Relaxed structures from a DFT study of Ga on Nb's site at the 1/2⟨111⟩ edge dislocation in Nb (Im-3m)

They can include metastable forms and reference structures, such as a clean host or a free molecule. Learned potentials proposed many of the starting structures, and made any amorphous part.

The defect in the dipole's cell (GaNb413), relaxed in PBEsol with the first 234 atoms held:
414
Lattice="32.6508 0 0 0.5205 27.8185 -2.6723 0 0 8.0168" pbc="T T T"
Nb 3.41 17.716 -1.375
Nb 6.192 17.789 -1.361
Nb 11.879 22.409 -1.353
Nb 14.924 26.809 -1.356
Nb 11.954 26.943 -1.353
Nb 9.033 27.004 -1.351
Nb 8.995 17.804 -1.336
Nb 11.789 17.762 -1.32
Nb 3.279 22.367 -1.34
Nb 6.155 22.422 -1.344
Nb 9.017 22.437 -1.348
Nb 32.827 26.71 -1.335
Nb 3.171 26.859 -1.346
Nb 6.121 26.969 -1.348
Nb 3.302 5.685 -0.053
Nb 6.39 5.885 -0.086
Nb 30.233 0.993 -0.014
Nb 0.581 1.146 -0.026
Nb 15.481 1.141 0.003
Nb 3.584 1.307 -0.032
Nb 12.477 1.31 0.004
Nb 6.557 1.438 -0.029
Nb 9.505 1.443 -0.002
Nb 21.5 5.403 -0.008
Nb 24.36 5.384 -0.013
Nb 27.224 5.407 -0.016
Nb 18.624 5.462 0.002
Nb 30.104 5.469 -0.021
Nb 0.351 5.561 -0.037
Nb 15.724 5.557 0.021
Nb 12.765 5.692 0.037
Nb 16.091 10.279 -0.03
Nb 32.67 10.267 0.012
Nb 2.693 10.448 0
Nb 13.425 10.468 -0.014
Nb 5.356 10.669 -0.003
Nb 10.761 10.688 -0.009
Nb 8.059 10.792 -0.005
Nb 2.559 15.285 -0.034
Nb 5.293 15.411 -0.029
Nb 10.831 15.423 0.014
Nb 8.061 15.461 -0.008
Nb 2.405 20.04 -0.023
Nb 5.227 20.105 -0.019
Nb 8.063 20.132 -0.009
Nb 10.899 20.116 -0.001
Nb 2.25 24.59 0.007
Nb 5.172 24.683 -0.001
Nb 8.065 24.728 -0.011
Nb 10.952 24.707 -0.021
Nb 9.659 5.895 0.06
Nb 4.67 8.166 1.25
Nb 7.227 8.385 1.241
Nb 20.5 3.145 1.339
Nb 23.394 3.094 1.328
Nb 26.281 3.11 1.319
Nb 17.57 3.249 1.349
Nb 29.187 3.184 1.31
Nb 32.135 3.3 1.299
Nb 2.482 3.455 1.286
Nb 5.515 3.633 1.29
Nb 8.533 3.694 1.328
Nb 20.587 7.726 1.312
Nb 23.418 7.691 1.316
Nb 26.255 7.699 1.328
Nb 29.085 7.746 1.334
Nb 17.778 7.8 1.318
Nb 31.895 7.833 1.331
Nb 15.009 7.916 1.344
Nb 2.006 7.959 1.305
Nb 1.711 12.812 1.332
Nb 4.395 12.996 1.317
Nb 12.624 12.958 1.338
Nb 7.131 13.103 1.322
Nb 9.905 13.091 1.343
Nb 4.333 17.747 1.3
Nb 7.125 17.8 1.319
Nb 9.928 17.796 1.343
Nb 4.239 22.39 1.33
Nb 7.11 22.431 1.327
Nb 9.97 22.432 1.323
Nb 1.178 26.762 1.334
Nb 4.16 26.903 1.324
Nb 12.938 26.906 1.319
Nb 7.095 26.991 1.324
Nb 10.002 26.994 1.32
Nb 14.587 3.4 1.363
Nb 11.556 3.588 1.361
Nb 12.324 8.103 1.392
Nb 9.76 8.363 1.449
Nb 1.583 1.199 2.643
Nb 4.579 1.356 2.639
Nb 7.54 1.46 2.65
Nb 31.067 5.497 2.647
Nb 1.327 5.598 2.631
Nb 4.307 5.744 2.611
Nb 7.445 5.911 2.619
Nb 3.465 15.334 2.638
Nb 6.213 15.436 2.649
Nb 3.344 20.066 2.65
Nb 11.918 24.685 2.648
Nb 31.23 1.042 2.654
Nb 16.484 1.085 2.673
Nb 13.477 1.254 2.675
Nb 10.491 1.409 2.674
Nb 19.585 5.438 2.669
Nb 22.454 5.392 2.662
Nb 25.314 5.388 2.658
Nb 28.182 5.424 2.655
Nb 16.697 5.521 2.687
Nb 13.761 5.641 2.702
Nb 10.708 5.841 2.738
Nb 30.86 10.171 2.688
Nb 0.913 10.322 2.68
Nb 14.311 10.4 2.653
Nb 3.578 10.52 2.668
Nb 11.655 10.622 2.663
Nb 6.257 10.727 2.669
Nb 8.96 10.781 2.669
Nb 11.748 15.392 2.689
Nb 8.987 15.458 2.673
Nb 6.172 20.118 2.656
Nb 9.008 20.131 2.667
Nb 11.842 20.102 2.672
Nb 3.228 24.626 2.676
Nb 6.139 24.705 2.668
Nb 9.026 24.729 2.659
Nb 5.519 8.267 3.889
Nb 21.468 3.121 4.008
Nb 24.356 3.092 3.997
Nb 27.246 3.13 3.988
Nb 18.552 3.208 4.018
Nb 30.165 3.218 3.98
Nb 0.478 3.348 3.967
Nb 15.587 3.345 4.031
Nb 3.492 3.516 3.958
Nb 12.568 3.525 4.036
Nb 6.523 3.672 3.973
Nb 9.539 3.677 4.014
Nb 21.529 7.71 3.985
Nb 24.364 7.689 3.992
Nb 27.2 7.711 4.003
Nb 18.711 7.77 3.987
Nb 30.025 7.771 4.008
Nb 0.172 7.871 3.996
Nb 15.926 7.873 4.006
Nb 2.905 8.016 3.965
Nb 13.208 8.029 4.043
Nb 8.07 8.384 3.988
Nb 2.602 12.876 4
Nb 13.518 12.897 4.004
Nb 5.299 13.046 3.986
Nb 8.057 13.111 4.001
Nb 10.819 13.059 4.019
Nb 2.492 17.678 3.969
Nb 5.261 17.772 3.977
Nb 8.06 17.805 4
Nb 10.86 17.782 4.021
Nb 2.317 22.342 4.008
Nb 5.198 22.408 4.001
Nb 8.063 22.436 3.999
Nb 10.923 22.423 3.994
Nb 2.176 26.812 4.002
Nb 5.144 26.94 3.997
Nb 13.928 26.86 3.991
Nb 8.065 27.003 3.995
Nb 10.976 26.972 3.992
Nb 10.613 8.295 4.126
Nb 29.24 0.946 5.333
Nb 32.231 1.093 5.322
Nb 14.479 1.197 5.348
Nb 2.585 1.254 5.315
Nb 5.571 1.402 5.312
Nb 11.483 1.362 5.349
Nb 8.523 1.462 5.334
Nb 20.543 5.418 5.339
Nb 23.407 5.386 5.333
Nb 26.268 5.395 5.329
Nb 29.142 5.445 5.326
Nb 32.032 5.528 5.313
Nb 2.31 5.639 5.299
Nb 5.342 5.82 5.266
Nb 15.199 10.337 5.321
Nb 1.804 10.383 5.349
Nb 12.541 10.544 5.335
Nb 4.464 10.599 5.34
Nb 9.86 10.743 5.339
Nb 7.158 10.771 5.339
Nb 1.658 15.23 5.313
Nb 4.376 15.377 5.312
Nb 7.136 15.454 5.328
Nb 4.285 20.088 5.324
Nb 7.117 20.128 5.332
Nb 9.954 20.126 5.343
Nb 4.203 24.656 5.346
Nb 7.102 24.72 5.337
Nb 9.988 24.722 5.328
Nb 12.888 24.658 5.317
Nb 17.661 5.49 5.352
Nb 14.746 5.596 5.37
Nb 11.752 5.76 5.393
Nb 8.58 5.912 5.356
Nb 31.768 10.217 5.36
Nb 9.91 15.445 5.353
Nb 12.66 15.353 5.362
Nb 1.266 24.55 5.356
Nb 31.147 3.257 6.648
Nb 1.477 3.4 6.634
Nb 4.504 3.579 6.631
Nb 3.794 8.084 6.621
Nb 6.368 8.347 6.551
Nb 22.432 3.104 6.676
Nb 25.318 3.097 6.667
Nb 19.529 3.174 6.687
Nb 28.215 3.155 6.657
Nb 16.581 3.294 6.699
Nb 13.58 3.459 6.709
Nb 10.547 3.64 6.699
Nb 7.53 3.692 6.659
Nb 19.647 7.746 6.658
Nb 22.473 7.699 6.658
Nb 25.31 7.691 6.669
Nb 28.143 7.726 6.677
Nb 16.848 7.834 6.669
Nb 30.961 7.8 6.679
Nb 1.093 7.912 6.66
Nb 14.101 7.968 6.701
Nb 8.903 8.386 6.742
Nb 0.82 12.751 6.68
Nb 3.497 12.938 6.667
Nb 11.725 13.014 6.689
Nb 6.211 13.083 6.66
Nb 8.982 13.107 6.681
Nb 11.458 8.194 6.768
Nb 25.284 17.088 -1.367
Nb 27.95 17.236 -1.36
Nb 30.624 17.417 -1.366
Nb 0.668 17.584 -1.378
Nb 23.877 21.832 -1.386
Nb 20.637 22.065 -1.411
Nb 17.654 22.245 -1.377
Nb 14.755 22.35 -1.362
Nb 20.942 26.451 -1.361
Nb 17.941 26.639 -1.362
Nb 22.569 17.099 -1.349
Nb 19.888 17.308 -1.35
Nb 17.232 17.495 -1.33
Nb 14.541 17.654 -1.318
Nb 27.124 22.012 -1.288
Nb 30.13 22.171 -1.313
Nb 33.045 22.275 -1.332
Nb 23.885 26.339 -1.34
Nb 26.831 26.408 -1.318
Nb 29.821 26.557 -1.325
Nb 21.828 19.554 -0.219
Nb 19.218 19.806 -0.053
Nb 21.441 0.845 -0.001
Nb 24.345 0.808 -0.005
Nb 27.264 0.872 -0.008
Nb 18.489 0.971 -0.002
Nb 21.575 10.049 -0.038
Nb 24.374 10.017 -0.02
Nb 27.172 10.045 0.002
Nb 18.806 10.135 -0.041
Nb 29.944 10.132 0.013
Nb 24.379 14.732 -0.024
Nb 21.62 14.756 -0.022
Nb 27.132 14.779 -0.009
Nb 18.927 14.943 -0.016
Nb 29.826 14.937 -0.02
Nb 16.253 15.128 0.002
Nb 32.509 15.113 -0.028
Nb 13.564 15.304 0.015
Nb 24.367 19.43 0.004
Nb 29.532 19.788 0.015
Nb 32.264 19.927 -0.02
Nb 16.491 19.966 -0.005
Nb 13.715 20.062 0.003
Nb 22.89 24.113 -0.025
Nb 25.897 24.129 0.014
Nb 19.858 24.293 -0.047
Nb 28.936 24.301 0.03
Nb 16.833 24.493 -0.044
Nb 31.943 24.461 0.019
Nb 13.864 24.63 -0.03
Nb 26.904 19.572 0.081
Nb 20.697 12.44 1.295
Nb 23.455 12.369 1.307
Nb 26.224 12.383 1.328
Nb 28.972 12.481 1.338
Nb 17.978 12.587 1.302
Nb 31.68 12.633 1.338
Nb 15.3 12.767 1.317
Nb 23.47 17.051 1.312
Nb 26.152 17.13 1.323
Nb 20.796 17.226 1.318
Nb 28.841 17.298 1.314
Nb 18.127 17.437 1.335
Nb 31.517 17.48 1.301
Nb 1.575 17.632 1.295
Nb 21.736 21.958 1.257
Nb 18.654 22.191 1.29
Nb 31.113 22.208 1.346
Nb 1.357 22.31 1.337
Nb 15.715 22.318 1.307
Nb 12.837 22.395 1.318
Nb 24.868 26.342 1.342
Nb 21.928 26.396 1.317
Nb 18.944 26.579 1.308
Nb 30.827 26.609 1.345
Nb 15.932 26.756 1.314
Nb 15.447 17.607 1.351
Nb 12.711 17.732 1.355
Nb 25.011 21.88 1.357
Nb 28.149 22.07 1.362
Nb 27.828 26.458 1.354
Nb 22.64 19.444 2.527
Nb 22.507 10.03 2.64
Nb 19.726 10.1 2.631
Nb 16.99 10.227 2.637
Nb 25.313 14.704 2.643
Nb 22.543 14.755 2.645
Nb 19.819 14.874 2.647
Nb 30.721 14.994 2.649
Nb 0.754 15.175 2.643
Nb 20.103 19.737 2.601
Nb 17.41 19.918 2.644
Nb 20.872 24.22 2.629
Nb 17.835 24.436 2.622
Nb 14.847 24.592 2.637
Nb 22.412 0.825 2.67
Nb 25.313 0.819 2.667
Nb 19.481 0.923 2.669
Nb 28.248 0.908 2.664
Nb 25.309 10.023 2.661
Nb 28.103 10.066 2.68
Nb 28.033 14.828 2.659
Nb 17.147 15.07 2.668
Nb 14.464 15.249 2.684
Nb 27.742 19.661 2.726
Nb 30.433 19.847 2.663
Nb 0.536 19.968 2.651
Nb 14.644 20.034 2.673
Nb 23.885 24.085 2.664
Nb 26.915 24.178 2.695
Nb 29.946 24.358 2.699
Nb 32.934 24.51 2.686
Nb 25.156 19.47 2.845
Nb 19.647 22.144 3.947
Nb 21.613 12.414 3.969
Nb 24.378 12.365 3.99
Nb 27.145 12.411 4.007
Nb 18.879 12.533 3.971
Nb 29.879 12.525 4.013
Nb 16.191 12.706 3.984
Nb 32.573 12.694 4.009
Nb 24.372 17.049 3.985
Nb 21.671 17.168 4.004
Nb 27.067 17.184 3.988
Nb 19.019 17.372 4.002
Nb 29.735 17.36 3.978
Nb 32.414 17.533 3.971
Nb 16.341 17.553 4.015
Nb 13.626 17.696 4.028
Nb 22.814 21.833 3.953
Nb 26.152 21.967 4.047
Nb 29.164 22.129 4.029
Nb 32.079 22.246 4.016
Nb 16.684 22.286 3.965
Nb 13.792 22.372 3.986
Nb 22.913 26.354 3.996
Nb 25.845 26.369 4.024
Nb 19.95 26.509 3.981
Nb 28.824 26.508 4.024
Nb 16.937 26.697 3.985
Nb 31.83 26.663 4.014
Nb 20.915 19.67 5.221
Nb 23.379 0.81 5.341
Nb 26.286 0.84 5.339
Nb 20.465 0.88 5.343
Nb 17.491 1.026 5.345
Nb 23.44 10.024 5.318
Nb 26.241 10.03 5.34
Nb 20.648 10.071 5.304
Nb 17.896 10.182 5.305
Nb 23.461 14.733 5.317
Nb 20.726 14.84 5.314
Nb 26.216 14.763 5.332
Nb 28.929 14.88 5.329
Nb 18.038 15.007 5.334
Nb 31.613 15.054 5.32
Ga 23.481 19.327 5.278
Nb 18.285 19.873 5.311
Nb 31.329 19.886 5.332
Nb 1.471 20.004 5.321
Nb 15.581 19.999 5.339
Nb 12.777 20.085 5.346
Nb 21.889 24.136 5.297
Nb 18.837 24.372 5.294
Nb 15.832 24.548 5.305
Nb 29.024 10.1 5.356
Nb 15.362 15.191 5.351
Nb 28.655 19.734 5.365
Nb 24.895 24.084 5.362
Nb 27.931 24.242 5.375
Nb 30.948 24.416 5.37
Nb 26.063 19.541 5.461
Nb 22.532 12.386 6.642
Nb 19.784 12.485 6.639
Nb 25.301 12.376 6.667
Nb 28.061 12.442 6.68
Nb 17.084 12.645 6.651
Nb 30.781 12.578 6.685
Nb 14.41 12.831 6.668

The defect in the dipole's cell (GaNb413), relaxed in PBEsol with the first 233 atoms held:
414
Lattice="32.6508 0 0 0.5205 27.8185 -2.6723 0 0 8.0168" pbc="T T T"
Nb 3.41 17.716 -1.375
Nb 6.192 17.789 -1.361
Nb 11.954 26.943 -1.353
Nb 9.033 27.004 -1.351
Nb 8.995 17.804 -1.336
Nb 3.279 22.367 -1.34
Nb 6.155 22.422 -1.344
Nb 9.017 22.437 -1.348
Nb 32.827 26.71 -1.335
Nb 3.171 26.859 -1.346
Nb 6.121 26.969 -1.348
Nb 3.302 5.685 -0.053
Nb 6.39 5.885 -0.086
Nb 30.233 0.993 -0.014
Nb 0.581 1.146 -0.026
Nb 15.481 1.141 0.003
Nb 3.584 1.307 -0.032
Nb 12.477 1.31 0.004
Nb 6.557 1.438 -0.029
Nb 9.505 1.443 -0.002
Nb 21.5 5.403 -0.008
Nb 24.36 5.384 -0.013
Nb 27.224 5.407 -0.016
Nb 18.624 5.462 0.002
Nb 30.104 5.469 -0.021
Nb 0.351 5.561 -0.037
Nb 15.724 5.557 0.021
Nb 12.765 5.692 0.037
Nb 29.946 10.129 0.016
Nb 32.67 10.267 0.012
Nb 2.693 10.448 0
Nb 13.425 10.468 -0.014
Nb 5.356 10.669 -0.003
Nb 10.761 10.688 -0.009
Nb 8.059 10.792 -0.005
Nb 2.559 15.285 -0.034
Nb 5.293 15.411 -0.029
Nb 10.831 15.423 0.014
Nb 8.061 15.461 -0.008
Nb 2.405 20.04 -0.023
Nb 5.227 20.105 -0.019
Nb 8.063 20.132 -0.009
Nb 10.899 20.116 -0.001
Nb 2.25 24.59 0.007
Nb 5.172 24.683 -0.001
Nb 8.065 24.728 -0.011
Nb 10.952 24.707 -0.021
Nb 9.659 5.895 0.06
Nb 4.67 8.166 1.25
Nb 7.227 8.385 1.241
Nb 20.5 3.145 1.339
Nb 23.394 3.094 1.328
Nb 26.281 3.11 1.319
Nb 17.57 3.249 1.349
Nb 29.187 3.184 1.31
Nb 32.135 3.3 1.299
Nb 2.482 3.455 1.286
Nb 5.515 3.633 1.29
Nb 8.533 3.694 1.328
Nb 20.587 7.726 1.312
Nb 23.418 7.691 1.316
Nb 26.255 7.699 1.328
Nb 29.085 7.746 1.334
Nb 17.778 7.8 1.318
Nb 31.895 7.833 1.331
Nb 15.009 7.916 1.344
Nb 2.006 7.959 1.305
Nb 1.711 12.812 1.332
Nb 4.395 12.996 1.317
Nb 12.624 12.958 1.338
Nb 7.131 13.103 1.322
Nb 9.905 13.091 1.343
Nb 1.579 17.634 1.296
Nb 4.333 17.747 1.3
Nb 7.125 17.8 1.319
Nb 9.928 17.796 1.343
Nb 1.353 22.313 1.34
Nb 4.239 22.39 1.33
Nb 7.11 22.431 1.327
Nb 9.97 22.432 1.323
Nb 1.178 26.762 1.334
Nb 4.16 26.903 1.324
Nb 12.938 26.906 1.319
Nb 7.095 26.991 1.324
Nb 10.002 26.994 1.32
Nb 14.587 3.4 1.363
Nb 11.556 3.588 1.361
Nb 12.324 8.103 1.392
Nb 9.76 8.363 1.449
Nb 1.583 1.199 2.643
Nb 4.579 1.356 2.639
Nb 7.54 1.46 2.65
Nb 31.067 5.497 2.647
Nb 1.327 5.598 2.631
Nb 4.307 5.744 2.611
Nb 7.445 5.911 2.619
Nb 0.761 15.171 2.644
Nb 3.465 15.334 2.638
Nb 6.213 15.436 2.649
Nb 3.344 20.066 2.65
Nb 11.918 24.685 2.648
Nb 31.23 1.042 2.654
Nb 13.477 1.254 2.675
Nb 10.491 1.409 2.674
Nb 19.585 5.438 2.669
Nb 22.454 5.392 2.662
Nb 25.314 5.388 2.658
Nb 28.182 5.424 2.655
Nb 16.697 5.521 2.687
Nb 13.761 5.641 2.702
Nb 10.708 5.841 2.738
Nb 30.86 10.171 2.688
Nb 0.913 10.322 2.68
Nb 14.311 10.4 2.653
Nb 3.578 10.52 2.668
Nb 11.655 10.622 2.663
Nb 6.257 10.727 2.669
Nb 8.96 10.781 2.669
Nb 11.748 15.392 2.689
Nb 8.987 15.458 2.673
Nb 6.172 20.118 2.656
Nb 9.008 20.131 2.667
Nb 32.925 24.504 2.688
Nb 3.228 24.626 2.676
Nb 6.139 24.705 2.668
Nb 9.026 24.729 2.659
Nb 5.519 8.267 3.889
Nb 21.468 3.121 4.008
Nb 24.356 3.092 3.997
Nb 27.246 3.13 3.988
Nb 18.552 3.208 4.018
Nb 30.165 3.218 3.98
Nb 0.478 3.348 3.967
Nb 15.587 3.345 4.031
Nb 3.492 3.516 3.958
Nb 12.568 3.525 4.036
Nb 6.523 3.672 3.973
Nb 9.539 3.677 4.014
Nb 21.529 7.71 3.985
Nb 24.364 7.689 3.992
Nb 27.2 7.711 4.003
Nb 18.711 7.77 3.987
Nb 30.025 7.771 4.008
Nb 0.172 7.871 3.996
Nb 15.926 7.873 4.006
Nb 2.905 8.016 3.965
Nb 13.208 8.029 4.043
Nb 8.07 8.384 3.988
Nb 32.579 12.689 4.011
Nb 2.602 12.876 4
Nb 5.299 13.046 3.986
Nb 8.057 13.111 4.001
Nb 10.819 13.059 4.019
Nb 2.492 17.678 3.969
Nb 5.261 17.772 3.977
Nb 8.06 17.805 4
Nb 10.86 17.782 4.021
Nb 2.317 22.342 4.008
Nb 5.198 22.408 4.001
Nb 8.063 22.436 3.999
Nb 10.923 22.423 3.994
Nb 31.825 26.657 4.012
Nb 2.176 26.812 4.002
Nb 5.144 26.94 3.997
Nb 13.928 26.86 3.991
Nb 8.065 27.003 3.995
Nb 10.976 26.972 3.992
Nb 10.613 8.295 4.126
Nb 29.24 0.946 5.333
Nb 32.231 1.093 5.322
Nb 14.479 1.197 5.348
Nb 2.585 1.254 5.315
Nb 5.571 1.402 5.312
Nb 11.483 1.362 5.349
Nb 8.523 1.462 5.334
Nb 20.543 5.418 5.339
Nb 23.407 5.386 5.333
Nb 26.268 5.395 5.329
Nb 29.142 5.445 5.326
Nb 32.032 5.528 5.313
Nb 2.31 5.639 5.299
Nb 5.342 5.82 5.266
Nb 15.199 10.337 5.321
Nb 1.804 10.383 5.349
Nb 12.541 10.544 5.335
Nb 4.464 10.599 5.34
Nb 9.86 10.743 5.339
Nb 7.158 10.771 5.339
Nb 1.658 15.23 5.313
Nb 4.376 15.377 5.312
Nb 7.136 15.454 5.328
Nb 1.47 20.009 5.324
Nb 4.285 20.088 5.324
Nb 7.117 20.128 5.332
Nb 9.954 20.126 5.343
Nb 4.203 24.656 5.346
Nb 7.102 24.72 5.337
Nb 9.988 24.722 5.328
Nb 17.661 5.49 5.352
Nb 14.746 5.596 5.37
Nb 11.752 5.76 5.393
Nb 8.58 5.912 5.356
Nb 31.768 10.217 5.36
Nb 9.91 15.445 5.353
Nb 1.266 24.55 5.356
Nb 31.147 3.257 6.648
Nb 1.477 3.4 6.634
Nb 4.504 3.579 6.631
Nb 3.794 8.084 6.621
Nb 6.368 8.347 6.551
Nb 22.432 3.104 6.676
Nb 25.318 3.097 6.667
Nb 19.529 3.174 6.687
Nb 28.215 3.155 6.657
Nb 16.581 3.294 6.699
Nb 13.58 3.459 6.709
Nb 10.547 3.64 6.699
Nb 7.53 3.692 6.659
Nb 19.647 7.746 6.658
Nb 22.473 7.699 6.658
Nb 25.31 7.691 6.669
Nb 28.143 7.726 6.677
Nb 16.848 7.834 6.669
Nb 30.961 7.8 6.679
Nb 1.093 7.912 6.66
Nb 14.101 7.968 6.701
Nb 8.903 8.386 6.742
Nb 0.82 12.751 6.68
Nb 3.497 12.938 6.667
Nb 11.725 13.014 6.689
Nb 6.211 13.083 6.66
Nb 8.982 13.107 6.681
Nb 11.458 8.194 6.768
Nb 22.564 17.086 -1.367
Nb 19.896 17.285 -1.36
Nb 30.621 17.424 -1.365
Nb 0.665 17.585 -1.375
Nb 23.945 21.881 -1.355
Nb 20.726 22.022 -1.414
Nb 17.682 22.235 -1.384
Nb 11.88 22.415 -1.352
Nb 14.755 22.353 -1.364
Nb 20.939 26.44 -1.354
Nb 17.947 26.634 -1.362
Nb 14.936 26.808 -1.356
Nb 25.244 17.097 -1.341
Nb 27.947 17.233 -1.35
Nb 17.225 17.493 -1.337
Nb 14.535 17.653 -1.32
Nb 11.785 17.76 -1.319
Nb 27.145 22.014 -1.297
Nb 30.136 22.166 -1.32
Nb 33.044 22.276 -1.329
Nb 23.886 26.344 -1.332
Nb 26.84 26.42 -1.316
Nb 29.828 26.56 -1.324
Nb 21.752 19.492 -0.175
Nb 19.199 19.798 -0.066
Nb 21.437 0.85 0.001
Nb 24.341 0.812 -0.001
Nb 27.266 0.874 -0.006
Nb 18.49 0.969 0
Nb 21.579 10.046 -0.039
Nb 24.376 10.021 -0.021
Nb 27.175 10.045 0.002
Nb 18.81 10.135 -0.043
Nb 16.092 10.277 -0.031
Nb 24.395 14.702 -0.036
Nb 21.629 14.787 -0.034
Nb 27.128 14.786 -0.01
Nb 18.919 14.927 -0.024
Nb 29.827 14.937 -0.019
Nb 16.25 15.128 -0.002
Nb 32.51 15.116 -0.026
Nb 13.561 15.3 0.014
Nb 29.522 19.794 0.006
Nb 32.256 19.928 -0.014
Nb 16.487 19.963 -0.025
Nb 13.709 20.066 0.001
Nb 22.892 24.103 -0.015
Nb 25.919 24.146 0.021
Nb 19.874 24.275 -0.045
Nb 28.947 24.307 0.029
Nb 16.846 24.487 -0.048
Nb 31.943 24.462 0.019
Nb 13.87 24.632 -0.033
Nb 24.274 19.468 0.141
Nb 26.86 19.585 0.09
Nb 20.699 12.445 1.291
Nb 23.456 12.372 1.307
Nb 26.227 12.39 1.327
Nb 28.973 12.48 1.34
Nb 17.979 12.583 1.3
Nb 31.679 12.635 1.34
Nb 15.299 12.765 1.315
Nb 23.461 17.058 1.313
Nb 26.157 17.138 1.323
Nb 20.772 17.225 1.326
Nb 28.84 17.299 1.313
Nb 18.119 17.431 1.328
Nb 31.514 17.481 1.304
Nb 15.432 17.603 1.344
Nb 21.794 21.872 1.259
Nb 18.669 22.19 1.274
Nb 15.718 22.324 1.295
Nb 12.834 22.398 1.317
Nb 21.929 26.385 1.324
Nb 18.955 26.561 1.313
Nb 30.831 26.612 1.345
Nb 15.939 26.751 1.315
Nb 12.704 17.733 1.356
Nb 25.145 21.943 1.363
Nb 28.175 22.082 1.366
Nb 31.105 22.207 1.351
Nb 24.864 26.355 1.352
Nb 27.831 26.467 1.355
Nb 22.508 10.034 2.638
Nb 19.727 10.1 2.629
Nb 16.991 10.228 2.635
Nb 22.544 14.754 2.635
Nb 19.823 14.89 2.64
Ga 22.583 19.371 2.551
Nb 20.018 19.735 2.561
Nb 17.365 19.921 2.642
Nb 20.897 24.181 2.62
Nb 17.844 24.425 2.622
Nb 14.851 24.592 2.635
Nb 22.408 0.823 2.673
Nb 25.311 0.824 2.67
Nb 19.481 0.918 2.674
Nb 28.249 0.909 2.666
Nb 16.492 1.08 2.676
Nb 25.309 10.022 2.66
Nb 28.101 10.071 2.68
Nb 25.302 14.745 2.653
Nb 28.029 14.83 2.66
Nb 30.72 14.997 2.65
Nb 17.141 15.064 2.663
Nb 14.461 15.246 2.682
Nb 27.756 19.667 2.715
Nb 30.407 19.84 2.671
Nb 0.537 19.968 2.653
Nb 14.647 20.036 2.668
Nb 11.837 20.105 2.674
Nb 23.905 24.089 2.682
Nb 26.93 24.199 2.705
Nb 29.949 24.364 2.703
Nb 25.172 19.502 2.795
Nb 22.851 21.861 3.922
Nb 19.658 22.115 3.929
Nb 21.615 12.411 3.962
Nb 24.38 12.372 3.984
Nb 27.146 12.412 4.003
Nb 18.88 12.53 3.965
Nb 29.88 12.527 4.014
Nb 16.191 12.703 3.982
Nb 13.518 12.894 4.002
Nb 24.381 17.069 3.982
Nb 21.664 17.152 3.99
Nb 27.055 17.176 3.99
Nb 18.991 17.369 3.992
Nb 29.728 17.358 3.984
Nb 16.329 17.548 4.015
Nb 32.415 17.535 3.97
Nb 13.623 17.696 4.028
Nb 29.144 22.127 4.039
Nb 32.078 22.238 4.02
Nb 16.689 22.286 3.967
Nb 13.796 22.38 3.986
Nb 22.902 26.359 4.003
Nb 25.846 26.382 4.028
Nb 19.95 26.5 3.986
Nb 28.825 26.51 4.023
Nb 16.944 26.693 3.984
Nb 26.097 21.952 4.073
Nb 20.951 19.624 5.135
Nb 23.373 0.811 5.344
Nb 26.286 0.847 5.339
Nb 20.461 0.876 5.346
Nb 17.494 1.02 5.346
Nb 23.441 10.021 5.316
Nb 26.242 10.03 5.34
Nb 20.649 10.072 5.302
Nb 17.894 10.177 5.304
Nb 23.458 14.742 5.313
Nb 26.222 14.748 5.335
Nb 20.712 14.8 5.318
Nb 28.929 14.882 5.329
Nb 18.03 15.001 5.33
Nb 31.615 15.054 5.32
Nb 15.354 15.185 5.349
Nb 23.511 19.446 5.274
Nb 18.308 19.861 5.295
Nb 31.34 19.884 5.334
Nb 15.564 20.006 5.341
Nb 12.776 20.088 5.348
Nb 21.893 24.152 5.313
Nb 18.863 24.349 5.296
Nb 15.848 24.541 5.303
Nb 12.891 24.663 5.317
Nb 29.025 10.097 5.356
Nb 12.655 15.35 5.361
Nb 28.632 19.728 5.378
Nb 24.899 24.115 5.351
Nb 27.935 24.248 5.377
Nb 30.949 24.41 5.37
Nb 26.042 19.5 5.459
Nb 22.534 12.385 6.641
Nb 19.787 12.479 6.635
Nb 17.082 12.642 6.649
Nb 25.304 12.37 6.664
Nb 28.061 12.443 6.68
Nb 30.782 12.578 6.686
Nb 14.408 12.828 6.667
